| Formula | Symmetry | Method | Calculated band gap E_g [eV] |
|---|---|---|---|
| Ti2PtSiGe | Cmmm | HSE06 | 0.00 |
| InTiTe2 | P4/mmm | SCAN | 0.00 |